Calculated properties

Crystal  Space group  Functional  Remark  Compression modulus [GPa]
TaNb2Os3Rh6  C2/m  DFT (PBEsol)  -  309
Pd2RhIn3  P-3m1  HSE12s  -  144
NbRuPd  P63/mmc  MACE-MPA-0 (machine-learned potential)  -  258
NiInSn  I4/mmm  DFT (PBEsol)  -  88
SbInSe2  Cm  DFT (PBEsol)  doubtful: it relaxed to a cell whose proportions differ from the given one's by over 8%  35
Rb2SnGeSbBi  Cm  PET-OMat-S+D3(BJ) (machine-learned potential)  -  24
HfCu  P4/nmm  DFT (PBEsol)  -  139
MoPtZn  P4mm  DFT (PBEsol)  -  201
AgAuGa2Se4  P2/m  DFT (PBEsol)  -  9
Cu2CrS4  P-42m  rVV10  -  32
Li2ZnBr3Cl  Cm  SG4  -  13
CoCuSn8  C222  SevenNet-l3i5 (machine-learned potential)  -  53